We ran r2SCAN molecular dynamics on the recoil ejection of TiH from the surface of (100) surface of TiN, initially bare, with 8.4 hydrogen atoms added per square nanometer (8.8 eV recoil of TiH as a whole along the outward surface normal, with 4 Ti-N and 1 Ti-H bonds to the surface and Ti 2.78 Å below the highest atom, 0.71 nm² cell, 0 K, single trajectory) and found that its largest force drawing TiH back toward the surface is 3.73 eV/Å, its vertical displacement of TiH at maximum force is 1.46 Å, its outgoing polar angle θ_out of TiH at the point of escape is 45 deg, its in-plane translational energy of TiH on leaving the surface is 0.29 eV, its rovibrational kinetic energy of TiH as it clears the surface is 0.01 eV and its slab KE as the TiH fragment clears the surface is 0.59 eV.